Simulation summary

When the carbon vacancy (V_C) in 3C-carborundum (3C polytype, charge +1, spin 1/2, about Cs symmetry, nucleus: C with 4 Si at 1.86 to 1.90 Å, 3.57 Å from the atom with the most spin, mean of 4 alike) is calculated with PBEsol on HSE06 geometries (remark: not a gapped ground state in this method), the carbon-13 contact hyperfine coupling is 8.57 MHz, the b(¹³C) (where A∥ = a + 2b) is 1.22 MHz and the local spin population from Voronoi analysis is 0.014 electrons.

When an arsenic-vacancy complex (As_C–V_C) in diamond (carbon) (charge +1, spin 1, about D3d symmetry, nucleus: C with 4 C at 1.54 to 1.56 Å, 1.54 Å from the atom with the most spin, mean of 6 alike) is calculated with r2SCAN on HSE06 geometries (remark: in a test radical the isotropic part was over 25% off the all-electron value), the carbon-13 contact hyperfine coupling is -3.33 MHz and the b(¹³C) (where A∥ = a + 2b) is 0.52 MHz.